| compound | system | theory | remark | result |
|---|---|---|---|---|
| freestanding ZrO2 membrane with (111) faces and 6 cation layers, derived from the monoclinic P21/c polymorph | no adsorbates, 1 Al substituting for Zr and 1 H_i per 49 Å² supercell, dopants in the outermost cation plane | r2SCAN+rVV10 | not checked against measurements; includes a lasting rearrangement of the host | ECN_av(Al) 4.0; average Al–ligand distance in the first coordination shell 1.785 Å; mean Al Bader charge 2.48 e; closest Al···H contact distance 2.34 Å; bond-vector change averaged over bonds far from the dopants 0.02 Å |
| freestanding HfO2 membrane with (111) faces and 6 cation layers, derived from the monoclinic P21/c polymorph | 2 substitutional Al (Hf site, second cation layer) and 1 V_O per 49 Å² supercell, clean slab | r2SCAN+rVV10 | not checked against measurements | ECN_av(Al) 4.6; average Al–ligand distance in the first coordination shell 1.843 Å; mean Al Bader charge 2.50 e; smallest aluminum–aluminum spacing 3.18 Å; shortest Al–V_O distance 2.66 Å; bond-vector change averaged over bonds far from the dopants 0.01 Å |